DFT results

oxygen vacancy near the a-Al₂O₃/a-SiO₂ interface (5.2 Å into the amorphous Al2O3 from interface 1, total charge 0, reaction: among the atoms of the O vacancy + H2, a step that breaks Al-O, Al-H, Al-H, Al-O, Al-H and Al-O and forms Al-O, Al-O, Al-O and Al-H) was studied in RPBE (remark: one path at one site in one model; the products have a lower arrangement; the end differs between HSE06 and r2SCAN; not checked against measurements), where its FS energy referenced to the separated reactants, neutral site and gas-phase H₂ equals -0.24 eV.
the reaction AlH3(N(CH3)3)* → AlH3* + N(CH3)3* on Ru(0001) precovered with 11.8 F per nm² (1.02 nm² cell) was studied in r²SCAN+rVV10//rev-vdW-DF2 (remark: the same calculation in rev-vdW-DF2 missed its lab check on clean surfaces' barriers; only an estimate, as no saddle converged; the clean surface's value is doubtful), where its ΔEa,app (covered − clean), with gas-phase reference states equals 1.86 eV.
Mg substituting for Si adjacent to Mg substituting for Si in alpha-quartz silicon dioxide [P3₂21] (charge -1, spin 1/2, about C1 symmetry, nucleus: Si with 4 O at 1.60 to 1.70 Å, 2.63 Å from the atom with the most spin) was studied in DD-PBE0 on HSE06 geometries (remark: the isotropic part lacks core polarization), where its ²⁹Si isotropic hyperfine coupling constant equals 9.78 MHz and its anisotropic ²⁹Si hyperfine constant b (A∥ = a + 2b) equals -0.68 MHz.
Within HSE06 hybrid DFT, Sn on Hf's site next to interstitial N in monoclinic HfO2 [P21/c] (in its lowest form at each charge) (remark: the supercell may bias an open shell's anisotropy; not checked against measurements) is found to have a defect level E(0/-1) − Ev, hydrostatic strain with ΔV/V₀ = -1.5% of 2.552 eV, a defect level E(0/-1) − Ev, hydrostatic strain with ΔV/V₀ = +1.5% of 2.520 eV, an ε(0/-1) − E_VBM at -2% biaxial (001) strain of 2.544 eV, an ε(0/-1) − E_VBM at +2% biaxial (001) strain of 2.524 eV, a Fermi level above EV at which the stable charge state changes between 0 and -1, at -1% strain under uniaxial stress along [100] of 2.599 eV and a Fermi level above EV at which the stable charge state changes between 0 and -1, at +1% strain under uniaxial stress along [100] of 2.452 eV.
Within DD-r²SCAN, the Ti interstitial in rutile germania [P4₂/mnm] (lowest-energy structure on the migration pathway) (remark: not checked against measurements) is found to have an algebraically smallest eigenvalue of Pij, the elastic dipole tensor, in the +2 charge state with EF at the valence-band edge (positive if the crystal expands) of 36.9 eV, a middle principal elastic dipole moment at charge +2, Fermi level at VBM (sign convention: positive expands the crystal) of 49.2 eV and a P1 in the +2 charge state for EF = Ev (elastic dipole principal values ordered P1 ≥ P2 ≥ P3, positive for dilatation of the crystal) of 50.3 eV.
C substituting for O adjacent to Ca substituting for Al in alpha-aluminum oxide (lowest formation energy configuration for each q) was studied in DD-r²SCAN (remark: its two charges lie on unlike sites or axes; not checked against measurements), where its (+1/−1) transition level above the valence band equals 4.81 eV, its pressure coefficient of the energy separation from the VBM up to the (+1/-1) level equals -1 meV/GPa and its rate of change with pressure of EC − ET for the (+1/-1) level equals 51 meV/GPa.
A substitutional S impurity adjacent to a substitutional S impurity in silicon (net spin moment: 1 μB for charge +1, 0 μB for charge 0) was studied in HSE06 hybrid DFT (remark: depends on the cell's size; such values missed their lab check), where its reorganization energy in charge state +1, from the optimized geometry of charge state 0 equals 0.01 eV, its mean number of phonons emitted (Huang–Rhys factor) on relaxing in charge state +1 from the charge 0 geometry equals 0.52, its effective mode energy in charge state +1, one-dimensional +1/0 configuration coordinate equals 26 meV, its reorganization energy in charge state 0, from the optimized geometry of charge state +1 equals 0.01 eV, its mean number of phonons emitted (Huang–Rhys factor) on relaxing in charge state 0 from the charge +1 geometry equals 0.50 and its effective mode energy in charge state 0, one-dimensional +1/0 configuration coordinate equals 25 meV.
4H-SiC (P63mc) with Mn on 1.56% of the Si sites (7.6×10²⁰ cm⁻³) (periodic array of neutral dopants, site beside 4 C (quasi-cubic), at the undoped r2SCAN lattice, site symmetry 3m, no spin-orbit coupling) was studied in HSE06 on r²SCAN geometries (remark: not checked against measurements), where its calculated forbidden energy gap of the dopant-free host equals 3.136 eV.
Within r²SCAN+rVV10, a top Cu atom (originally bonded to 1 O) carrying 1 Cl and 2 NH3 (the surface has 1 H on its O atoms) on bare Cu₂O(111) surface (surface area of 1.24 nm² per cell) (remark: a state may be metastable; another spin state is close in energy; its electronic state is in doubt) is found to have a net Bader charge on the Cu atom of 0.57 e, a Q_Bader(ligands, total) of -0.36 e, an outward relaxation of the Cu atom of 2.99 Å and a Nb(Cu–surface), remaining of 0.
N substituting for O adjacent to a vacancy on the La sublattice in hexagonal lanthana (charge +2, at a 4-fold site of O, C1 symmetry, local vibrational mode: the 2nd highest of 3, mainly a stretch of O-N) was studied in r2SCAN meta-GGA (remark: its lab check passed, but had no case like this), where its harmonic wavenumber shift Δν for ¹⁵N-for-¹⁴N substitution at the defect's nitrogen atom equals -25.1 cm⁻¹ and its harmonic isotopic shift on replacing ¹⁶O with ¹⁸O at a site 1.27 Å from the defect's N equals -21.7 cm⁻¹.
Within r²SCAN+rVV10 on rescaled rev-vdW-DF2 geometries, Ag substituting for one Si atom in the outermost layer of the Si/Ti-terminated C54-TiSi₂(131) surface (unit cell with a < b < c) (remark: the same calculation in rev-vdW-DF2 missed its lab check on pure metals) is found to have a substitution energy E_sub (Ag on the Si site, elemental solid reference states) of 1.15 eV and a seg. energy (ref. like site at depth 4.6 Å, negative favors this site) of -1.27 eV.
Within r²SCAN+rVV10, the Mo interstitial in rhombohedral bismuth(III) selenide is found to have a nearest-neighbour Mo–Se distance, charge state +3 of 2.65 Å.
The band of the C-C stretch of CH bonded to two C and Ru (the lower in wavenumber of 2 such; 2 modes per cell) at the reacting site after the step RuCp2 → C10H9Ru* + H* (RuCp2 dissociates at a C-H bond of a ring) on Ir(111) surface with a (2×2) overlayer of O in fcc hollows at 0.25 ML coverage (in-plane cell area of 1.0 nm²) was studied in r²SCAN+rVV10 (remark: such values missed their lab check in r2SCAN+rVV10; the product may have lower forms), where its lower end of the band's harmonic frequency range equals 1127 cm⁻¹ and its max. harmonic freq. in the band equals 1143 cm⁻¹.
Within r²SCAN+rVV10, Pca2₁ HfO₂ with La on 6.25% and V on 6.25% of the cation sites (stress-free, Hf₂₈La₂V₂O₆₄ SQS supercell, one configuration) is found to have a V per cation of 33.92 Å³ and a mean anion polar displacement (fluorite reference) of 0.242 Å.
nitrogen on the oxygen site near the interface of a-Al₂O₃ on a-InGaZn₄O₇ (site in the amorphous Al₂O₃ film, 0.3 Å off interface 1, bonds to 1 aluminum, 1 gallium and 2 zinc) was studied in HSE06 hybrid DFT (remark: one site in one model), where its net spin magnetic moment in charge state +4 equals 1 Bohr magnetons, its length of the shortest bond formed by the N atom, with O, charge state +4 equals 1.307 Å, its IAO charge on the nitrogen atom (q = +4) equals 0.11 e and its maximum Hirshfeld spin moment on a single atom (N), charge state +4 equals 0.47 Bohr magnetons.
An ordered monolayer of the carboxylic acid C8H8O2 (R-COOH → RCOO* + H*, R = benzyl, H* on a surface anion) on bare GaN(101̄0) surface was studied in rev-vdW-DF2 (remark: not checked against measurements; a small difference, which magnifies errors), where its incremental reaction energy per added molecule (2.43 → 3.04 nm⁻², negative if exothermic) equals -3.7 eV and its incremental reaction energy per added molecule (3.04 → 4.06 nm⁻², negative if exothermic) equals -2.4 eV.
Within r²SCAN ΔSCF on r²SCAN+rVV10 geometries, a Zn atom (in C2H5Zn; bonded to C, and to 3 O of the surface) of the adsorbed product of the step O-H* + ZnEt2 → O-ZnEt* + C2H6 on TiN(111), with a full layer of O in the places of the next N, and H on one O in three (coverage 1.08 per nm²) (remark: its lab check passed, but had no case like this; an idealized termination; its calibration, in a metal, may not carry over; the product may have lower forms) is found to have a Zn 2p3/2 core-level binding energy relative to EF (calibrated against one experimental peak) of 1022.41 eV.
Ca₄Ti₃O₁₀ in the Ruddlesden-Popper structure ((001) film at +2% biaxial strain, space group Pc, the ideal Ruddlesden-Popper cell's axes a ≤ b, single domain at 0 K and fixed strain) was studied in DFT-LDA (remark: the same calculation in r2SCAN+rVV10 missed its lab check; the Ruddlesden-Popper cell can't hold tilts that may lower it; the cell is polar, so this may be a frozen ferroelectric's response), where its large-signal out-of-plane permittivity over ±1 MV/cm equals 28.7, its out-of-plane polarization change ΔP⊥ under a field of 1 MV/cm applied in the stiffer sense equals 2.44 μC/cm2 and its out-of-plane energy storage density at 1 MV/cm (stiffer polarity) equals 1.22 J/cm³.
Within GGA-PBEsol, the band of the symmetric N-H stretch of weakly hydrogen-bonded NH2 bonded to Hf (one mode per cell) at the reacting site before the step N-H* + N-Hf(NH2)3* → (N)2Hf(NH2)2* + NH3 (earlier: HfCl4 binds at N-H and loses Cl as HCl, then NH3 replaces the grafted group's Cl with NH2, releasing HCl (three times)) on AlN(10-10), with one NH2 on each top Al and one H on each top N (0.9 nm² cell) (remark: another conformer than in r2SCAN+rVV10) is found to have a bond length averaged over the stretching bonds of 1.027 Å.
An O atom (neighbours Ga at 1.90 Å (which has 4 O), Ga at 2.02 Å (6 O), In at 2.08 Å (5 O), In at 2.49 Å (6 O)) in amorphous indium gallium oxide with an atomic In:Ga ratio of 1:2 (defect-free, melt-quenched sample 6, broadened by 1 eV, energy scale aligned to the experimental peak of ZnO) was studied in LAK with a full core hole on r²SCAN geometries (remark: such values missed their lab check; a learned potential made the glass), where its O K-edge onset energy (σ = 0.25 Mb) equals 532.35 eV, its E_centroid (O K-edge XAS, 528–548 eV) equals 538.66 eV, its O K-edge XAS peak position (1st of 3 peaks) equals 534.5 eV, its O K-edge XAS peak position (peak 2 of 3) equals 536.6 eV and its energy position of peak 3 of 3 in the O K-edge absorption spectrum equals 538.9 eV.
interfacial W at coincident Ir(111)/w-AlN(0001̄) (N-terminated) (Γ = 1/0.77 atoms/nm², 4:3 interface supercell, twisted by 30°, AlN lattice strained 1% and 1%) was studied in RPBE (remark: the same calculation in r2SCAN missed its lab check; an idealized interface, with no sites tried inside the AlN; the fracture surfaces are metastable), where its Rice-Wang change in work of separation per solute atom, solute on the Ir fracture surface (negative if embrittling) equals -0.11 eV.
Within ωB97M-V//r²SCAN+rVV10, the reaction Ga(HCOO)* + 2 F* → Ga vacancy + GaF2(HCOO)(g) at a top Ga atom (originally bonded to 5 F) on amorphous GaF3 (1.39 nm² cell) (remark: not checked against measurements; one site of one small amorphous model) is found to have an energy to desorb the etch product of 2.97 eV.
B substituting for Si adjacent to La substituting for Hf in hafnon (hafnium orthosilicate) (q = 0, point group Cs) was studied in HSE06 at r²SCAN's lattice, where its average distance between the defect B atom and 2 neighboring O atoms equals 1.375 Å.
Within DD-PBE0 on HSE06 geometries, N substituting for O adjacent to N substituting for O in rutile stannic oxide (charge +1, spin 1/2, about C1 symmetry, nucleus: Sn with 5 O at 2.05 to 2.10 Å and 1 N at 2.17 Å, 2.95 Å from the atom with the most spin) (remark: this charge is never the stable one; the isotropic part lacks core polarization) is found to have an isotropic ¹¹⁹Sn hyperfine coupling constant A_iso of -448 MHz and an anisotropic part (A∥ − a)/2 of the ¹¹⁹Sn hyperfine interaction of -25.3 MHz.